Computed values

When PtAu2 (R-3m) is calculated with r2SCAN, the average volume of platinum atoms by Bader partitioning is 16.7 Å3 and the average volume of gold atoms by Bader partitioning is 16.7 Å3.